{"formula": "CsLiAu₂S₂", "sg": "#67", "xc": "r2SCAN+rVV10", "calculated density [g/cc]": 6.62, "cohesive energy E_c [eV/atom]": 3.52}
{"formula": "KNiCoF6", "sg": "P42/mmc", "xc": "r2SCAN+U fit to orders", "magnon bandwidth W from a fit to the energies of magnetic configurations [meV]": 118, "Curie–Weiss temperature Θ_CW from exchange parameters fitted to magnetic orderings [K]": -553, "magnon velocity from energy mapping [km s⁻¹]": 30.0, "Néel temperature in the mean-field approximation from a fit to the energies of magnetic configurations [K]": 534}